DFT results

bare InP(110) surface, reaction Al (adatom) + In (top layer) → Al (top layer) + In (adatom) (an adatom's exchange into the top layer), 1.47 nm² cell | rev-vdW-DF2//r²SCAN+rVV10 (remark: not checked against measurements) | reaction energy ΔE: -0.93 eV | E_rxn to the product, at the best site located: -1.03 eV
RuO₂(a) → RuO(a) + O(a) on the Ru(101̄1) facet | rev-vdW-DF2 (remark: this method puts whole depositions too far uphill) | ΔE of reaction with adsorbates at infinite separation: -0.11 eV
SiH₃N(CH₃)₂(ads) → N(CH₃)₂(ads) + SiH₃(ads) on Si-terminated t-MoSi₂(112) | r²SCAN+rVV10//rev-vdW-DF2 (remark: not checked against measurements) | ΔE of reaction with adsorbates at infinite separation: -0.54 eV
the reaction MoI* + H* → Mo* + HI* on Mo(110) | r²SCAN+rVV10//rev-vdW-DF2 (remark: this method puts whole depositions too far uphill) | ΔE of reaction with adsorbates at infinite separation: 2.55 eV
dissociation of adsorbed TiH(NH₂) into adsorbed Ti(NH₂) and H on the N/Ti-terminated TiN(100) surface | r²SCAN+rVV10//rev-vdW-DF2 (remark: this method puts whole depositions too far uphill) | ΔE of reaction with adsorbates at infinite separation: 1.27 eV
the reaction CHC* → CH* + C* on Rh(111) precovered with 4.0 I per nm², 1.01 nm² cell | optB88-vdW//rev-vdW-DF2 (remark: not checked against measurements) | ΔE of reaction with adsorbates at infinite separation: -0.36 eV
reaction H₂O* + F* → HF* + OH* on the Ir(211) surface | r²SCAN+rVV10//rev-vdW-DF2 (remark: not checked against measurements) | ΔE of reaction with adsorbates at infinite separation: 0.20 eV
hydroxylated ZrO₂(1̄11) in the monoclinic phase, with 4.5 bridging OH/nm², reaction OH* + BuPO3H2 → O2P(OH)Bu* + H2O (BuPO3H2 = butylphosphonic acid), 1.33 nm² cell | rev-vdW-DF2//r²SCAN+rVV10 (remark: not checked against measurements) | final-state energy with products adsorbed, relative to reactants at infinite separation: -2.58 eV | reaction energy to the fully separated products, referenced to the separated reactants: -1.35 eV | desorption energy of the gaseous by-product: 1.22 eV
amorphous Si₃N₄ with NH₂ and NH surface densities of 4.3 and 4.3 nm⁻², etch step (*N)3SiF + HF(g) → (*N)2SiF2 + *NH (HF breaking the Si-N back bond), at the Si that starts bonded to F at 1.61, N at 1.74, N at 1.74 and N at 1.75 Å, whose 1.75 Å bond breaks, 1.16 nm² cell | RPBE//r²SCAN+rVV10 (remark: not checked against measurements; its edge-sharing tetrahedra may be unusually reactive; one patch of a glass that a learned potential made; one site of one small amorphous model; the surface is metastable, as it has a lower form) | ΔE_rxn from isolated reactants to product: 0.92 eV
amorphous SiO2 with 4.1 OH per nm², carrying the product of O-H* + Mo(cht)(CO)3 → O-Mo(CO)3(cht·H)*, reaction Mo(CO)3(cht·H)* + H2 → MoH(CO)3(cht·H)* + H* (with that H on an atom that held the fragment), 1.45 nm² cell | optB88-vdW//r²SCAN+rVV10 (remark: not checked against measurements; a product has no bond to the surface, and might desorb; one patch of a glass that a learned potential made; other bonds change too; the reference surface relaxed to a lower form; the slab has a lower form) | final-state energy with products adsorbed, relative to reactants at infinite separation: 0.25 eV
W (110), bare, reaction Ta(NMe2)5 → Ta(NMe2)4* + NMe2* (Ta(NMe2)5 = pentakis(dimethylamido)tantalum), 1.13 nm² cell | rev-vdW-DF2//r²SCAN+rVV10 (remark: not checked against measurements) | energy of the adsorbed products relative to the separated reactants, with surface annealing: -3.70 eV